Computed values

| formula | space group | method | average volume per atom [Å3/atom] |
|---|---|---|---|
| NiIn$_{2}$ | Fddd, no. 70 | DFT-PBEsol | 17.9 |